Ta6NiRh (space group Pm-3), (221)-oriented surface, non-spin-polarized by r²SCAN => work function 3.96 eV
HfGa2Al (space group P-3m1), (20-21)-oriented surface by r²SCAN => work function 4.35 eV
LaIr2Al9 (space group P6/mmm), (11-20)-oriented surface by r²SCAN => work function 4.02 eV
PaGa3 (space group P63/mmc), (0001)-oriented surface by r²SCAN => work function 3.69 eV
MgZrNi4 (space group F-43m), (110)-oriented surface, non-spin-polarized by r²SCAN => work function 4.10 eV
NiCu5Ge2 (space group P4/mmm), (112)-oriented surface, non-spin-polarized by r²SCAN => work function 4.80 eV
Ti4N3 (space group Cmmm), (021)-oriented surface by r²SCAN => work function 3.00 eV
ScPt2Al (space group Fm-3m), (110)-oriented surface by r²SCAN => work function 4.10 eV
Y2Hf4Ga3N3 (space group Cmcm), (010)-oriented surface by r²SCAN => work function 3.76 eV
Al3Mo8N16 (space group P2/m), (10-2)-oriented surface by r²SCAN => work function 5.50 eV
CsPd2P4 (space group I4/mmm), (211)-oriented surface by r²SCAN => work function 3.90 eV
Tm2Rh3Ge5 (space group C2/c), (021) surface by r²SCAN => work function 3.57 eV